Calculated properties

[r2SCAN+rVV10] clean Si(001)-2×1, band of the As-H stretch of AsH2 bonded to Ge (the lower in wavenumber of 2 such; one mode per cell) at the reacting site after the step AsH3(g) → AsH2* + H* (at neighbouring atoms of two dimers in one row (bare Ge and bare Ge)), 2.4 nm² cell (remark: not checked against measurements; the product may have lower forms): infrared intensity (per cell, field normal to the surface) = 1.1 km/mol
[GGA-PBEsol] alpha-cristobalite SiO2 (101) surface carrying 4.9 × 10¹⁴ single silanols/cm², band of the Si-O stretch of OH bonded to Si and Zr (one mode per cell) at the reacting site after the step Zr-O-H* + HfCl4 → Zr-O-HfCl3* + HCl (earlier: ZrCl4 binds at O-H and loses Cl as HCl, then H2O replaces the grafted group's Cl with OH, releasing HCl (three times)), simulation cell of 1.6 nm² (remark: not checked against measurements; the product may have lower forms; less sure, as it couples to atoms that were held): infrared intensity (per cell, field normal to the surface) = 4.5 km/mol